Simulation summary

* monolayer graphene in vacuum, one impact of a neutral 15 eV Ar atom, incident along the normal, on a line that passes 1.10 Å from C at the top and 1.11 Å from C at the top, slab at 0 K, depths below the host's highest atom, negative above it: r2SCAN molecular dynamics (remark: one trajectory, not a mean) distance from the projectile to its nearest atom (at 86.9 fs) 3.75 Å
* F-bearing amorphous SiO₂, rearranged, one impact of a neutral 50 eV Ar atom, incident at 30° from the normal, on a line that passes 1.22 Å from F at the top and 0.88 Å from O 3.1 Å below the top, slab at 0 K, depths below the host's highest atom, negative above it: r2SCAN molecular dynamics (remark: one trajectory, not a mean; a learned potential made the glass) distance from the projectile to its nearest atom (at 27.7 fs) 2.42 Å, distance from the projectile to its nearest atom (at 32.4 fs) 2.65 Å, distance from the projectile to its nearest atom (at 49.6 fs) 1.65 Å, distance from the projectile to its nearest atom (at 53.8 fs) 1.79 Å, distance from the projectile to its nearest atom (at 90.7 fs) 2.01 Å, distance from the projectile to its nearest atom (at 127.4 fs) 2.12 Å
* bare monoclinic HfO2(-111), one impact of a neutral 25 eV Ar atom, incident at 30° from the normal, on a line that passes 1.97 Å from O 1.0 Å below the top and 0.48 Å from Hf 1.5 Å below the top, slab at 0 K, depths below the host's highest atom, negative above it: r2SCAN molecular dynamics (remark: one trajectory, not a mean) distance from the projectile to its nearest atom (at 1.2 fs) 3.67 Å, distance from the projectile to its nearest atom (at 7.1 fs) 3.31 Å, distance from the projectile to its nearest atom (at 13 fs) 3.05 Å, distance from the projectile to its nearest atom (at 18.9 fs) 2.67 Å, distance from the projectile to its nearest atom (at 24.9 fs) 2.32 Å, distance from the projectile to its nearest atom (at 30.9 fs) 1.98 Å